DFT results

DFT (PBEsol) predicts that ScZr₂In₃ in Cmmm has a bulk modulus K of 93 GPa. PBEsol+SOC predicts that the (110) surface of Sc₂HfGa in P4/mmm (t_film = 4.5 Å) has an E_vac − E_F of 3.7 eV. vdW-DF-C09 predicts that a neutral Mg vacancy (next to 2 Bi and 10 Mg) in Mg8Bi in I4/mmm (72-atom cell) (remark: doubtful) has a N(E) within ~0.4 eV of E_F of 0.395 states/eV per atom. r2SCAN meta-GGA gives Cu₃AuIn₈ in P422 an E_form of -0.1 eV atom⁻¹. r²SCAN+rVV10 predicts that ordered PtSSe₀.₅Te₀.₅ in P2/m has a lattice parameter a of 6.388 Å, a lattice parameter b of 3.694 Å and a c-axis length of 10.89 Å. mBEEF predicts that CuBiSF₂ in Cmcm has an E_form of -1.4 eV atom⁻¹. SG4 predicts that the (100) surface of tetragonal zircon BiVO₄ (t_film = 11.0 Å) has an electron affinity χ of 4.7 eV. r2SCAN meta-GGA gives the (110) surface of Ta3Ru2Al in P4/mmm (8.4 Å film) an E_vac − E_F of 4.5 eV. BEEF-vdW gives Si substituting for Ti in B2 TiRu in Pm-3m (1 in 16) (remark: doubtful: it includes the strain energy of another functional's geometry) a substitution energy E_sub of -0.2 eV. optB88-vdW gives the (010) surface of V4Rh in C2/m (8.3 Å film) a N(E) within ~0.2 eV of E_F of 1.234 states/eV per atom. r2SCAN meta-GGA predicts that the (100) surface of BaAuIn2Si in I4mm (4.6 Å film) has an E_vac − E_F of 3.6 eV. optB88-vdW gives the Ni_Pd defect in 1T-PdTe₂ (1 in every 9 substituted) a N(E) within ~0.4 eV of E_F of 0.482 states/eV per atom.